{"compound": "bare W(110) versus amorphous Si3N4 with surface densities of 4.3 nm⁻² NH2 and 4.3 nm⁻² NH", "system": "initial uptake of tetrakis(dimethylamido)hafnium after the inhibitor trichloro(propyl)silane (100 Pa; a layer with a one-molecule gap in each cell wherever it stays), partial pressure of the precursor: 10 Pa", "method": "transition-state theory on optB88-vdW//r2SCAN+rVV10 (no better than guessing on published processes)", "remark": "r2SCAN+rVV10 missed its lab check on sticking probabilities; first steps on ideal surfaces, not a film's selectivity; one patch of a glass that a learned potential made; the slab has a lower form; this approach missed its lab check on selectivity; uptake on Si3N4 may be too low; uptake on W(110) is rough", "log10 of the uptake rate on W(110) over that on Si3N4 (150 °C)": 16.0, "log10 of the uptake rate on W(110) over that on Si3N4 (250 °C)": 15.0}